Calculated properties

formula & system & functional & remark & result \\
\hline
melt-quenched amorphous InGaZnO4 (quench rate 3 K/ps) & O atom (bonded to 3 In and 1 Zn at 1.98 to 2.19 Å), no defects, quench #7 & LAK on r²SCAN geometries & such values missed their lab check; a learned potential made the glass & quadrupole coupling C_Q of ¹⁷O 1.04 MHz \\
a single Pd adatom on bare tetragonal W2N(001), of the β-Mo2N type & unreacted with the surface & PBEsol & the same calculation in r2SCAN+rVV10 missed its lab check; the surface is metastable, as it has a lower form & binding energy against the free atom (positive if bound) 4.84 eV \\